Formula	Symmetry	Case	Theory	Remark	Result
cyclo-CH2CH2CH2CH2CH2CH2 adsorption structure on RuAl(110) with Al/Ru surface termination	-	-	r²SCAN+rVV10//rev-vdW-DF2	the same calculation in rev-vdW-DF2 missed its lab check on binding energies; the slab's lower magnetic state isn't used	harmonic free energy of adsorption at 10 Pa (200 °C) 0.26 eV; harmonic free energy of adsorption at 10 Pa (300 °C) 0.50 eV; harmonic free energy of adsorption at 10 Pa (400 °C) 0.73 eV
zinc-blende ZnSe	F-43m	Li on Zn's site next to interstitial H, charge 0, C3v symmetry, local vibrational mode: the highest of 3, mainly a stretch of Se-H	PBEsol at r²SCAN's lattice	the cell may be too small	harmonic wavenumber (64-site cell, one k-point) 2201 cm-1